First-principles data

Cd3SeTe2 (space group Imm2), ε_biax = +1.5% in the (001) plane by DFT-PBEsol -> calculated band gap 0.47 eV
Sn2STe (space group P4/nmm), 3 GPa by DFT-r2SCAN -> calculated band gap 0.00 eV
Sn2PbSeTe2 (space group P3m1) by DFT-HSE06 -> calculated band gap 0.47 eV
HfTaNbTiO8 (space group Cmm2) by DFT-PBE -> calculated band gap 0.00 eV